Computed values

When ordered In$_{0.5}$Ga$_{0.5}$BN$_2$ (I$\bar{4}$2m) ([001] axis strained uniaxially by -1.6%) is calculated with DFT-r2SCAN, the mean transverse strain is 0.525 %.
When ordered In$_{0.2}$Al$_{0.8}$P$_{0.8}$Sb$_{0.2}$ (R3m) ([11$\bar{2}$0] axis strained uniaxially by +1.5%) is calculated with DFT-r2SCAN, the mean transverse strain is -0.373 %.
We ran DFT-r2SCAN on BaAu2Ga2 (I4/mmm) (+0.75% uniaxial strain along [001]) and found that its mean transverse strain is -0.257 %.
We ran DFT-HSE06 on CsKNaSb (P-3m1) (-1.5% uniaxial strain along [11-20]) and found that its mean transverse strain is 0.514 %.